Calculated properties

[r2SCAN+D3(BJ)-ATM] hexagonal C2 Ga1 Zn1 Zr4 (#187), zirconium-site tantalum (Ta_Zr) (site 1 of 2), on 1 of 16 sublattice sites: density of states within about 0.4 eV of the Fermi level = 0.498 states/eV per atom
[r2SCAN+D3(BJ)] tetragonal Ag1 Pd1 Zr4 (#123), neutral antisite palladium on the zirconium sublattice (Pd_Zr) (13-fold site), 24-atom supercell: density of states within about 0.4 eV of the Fermi level = 0.748 states/eV per atom
[r²SCAN] tetragonal Co8 Ge1 (#139), neutral missing cobalt atom (v_Co) (next to 11 Co and 1 Ge), 27-atom supercell: density of states within about 0.4 eV of the Fermi level = 0.771 states/eV per atom, spin polarisation near the Fermi level = -62.88 %, net spin moment of the cell = 41.01 μB, largest spin moment on one atom = 1.921 μB
[r²SCAN] trigonal Nb1 S1 (#164), niobium-site lead (Pb_Nb), on 1 of 18 sublattice sites: density of states within about 0.4 eV of the Fermi level = 0.556 states/eV per atom
[SOGGA] Pt4Pd3 (Immm), neutral Pd vacancy (next to 2 Pd and 10 Pt), 35-atom cell: density of states within about 0.4 eV of the Fermi level = 1.598 states/eV per atom
[LDA] Sc2ZrAl6 (P6/mmm), Ti substituting for Zr, 1 in 6: density of states within about 0.4 eV of the Fermi level = 0.404 states/eV per atom
[r2SCAN+rVV10] monoclinic Hf1 Mo1 Se10 Sn3 (#8): density of states within about 0.4 eV of the Fermi level = 0.296 states/eV per atom
[r²SCAN] CrCo7 (Fm-3m): density of states within about 0.4 eV of the Fermi level = 0.895 states/eV per atom, spin polarisation near the Fermi level = -10.27 %, largest spin moment on one atom = 2.048 μB
[HSE06+D3(BJ)] Ta2Sn3SSe9 (P3m1), neutral Ta vacancy (site 1 of 2), 45-atom cell: density of states within about 0.4 eV of the Fermi level = 0.203 states/eV per atom
[r²SCAN] Hf3Ta2S5Se5 (P3m1), neutral Cu interstitial, 45-atom cell: density of states within about 0.4 eV of the Fermi level = 0.352 states/eV per atom
[SG4] HfZr2O (C2): density of states within about 0.4 eV of the Fermi level = 0.640 states/eV per atom, energy of mixing from Zr3O and Hf3O in the P6322 structure = 0.728 meV/atom
[r²SCAN] tetragonal Ag1 Al6 Sr1 (#123): density of states within about 0.4 eV of the Fermi level = 0.258 states/eV per atom